First-principles data

| Formula | Case | Theory | Remark | Result |
|---|---|---|---|---|
| Si(100)-(2×1):H with H–Si–Si–H dimers | N atom (in C2H6N; bonded to 2 C, and to Si of the surface) of the adsorbed product of the step Si-H* + HfCp(NMe2)3 → Si-NMe2* + HfH(C5H5)(NMe2)2, adsorbed at an areal density of 0.85/nm² | r2SCAN ΔSCF on r2SCAN+rVV10 geometries | the product may have lower forms | nitrogen 1s ionisation energy referred to the adsorbate-free surface's vacuum level after calibration against a single measured line 402.85 eV |
| reaction [Cd(C3H4N2)(H2O)5]²⁺ ⇌ [Cd(C3H3N2)(H2O)5]⁺ + H⁺ in aqueous solution | ligand, in any protonation state: pyrazole | ωB97M-V/SMD//B3LYP-D4 with 12 explicit outer waters plus a DLPNO-CCSD(T) correction found without them | the same calculation in ωB97M-V/SMD missed its lab check; the method's mean absolute error on like measurements is 1.9 log units | pKa (25 °C) 9.5 |